Computed values

rev-vdW-DF2 gives SnCo3Nb3GeSi2 (Pm) (+2% [100] uniaxial strain) (remark: doubtful: the cells may differ in a second way, such as a distortion that only some of them made, so their differences needn't come from the stated change) a density of states within about 0.2 eV of the Fermi level of 0.884 states/eV per atom.
PBEsol gives alpha-quartz-type BeF2 a lattice constant a of 4.745 Å, a lattice constant c of 5.197 Å, a density of 2.311 g/cm³, a mean distance to the nearest neighbour of 1.552 Å, a shortest distance from Be to its first shell of neighbours of 1.552 Å and a longest distance from Be to its first shell of neighbours of 1.556 Å. When BeF2 (P3121) is measured, a = 4.739, c = 5.179 Å (trigonal, α-quartz type). When BeF2 (amorphous, glass) is measured, the density is 1.99 g/cm³.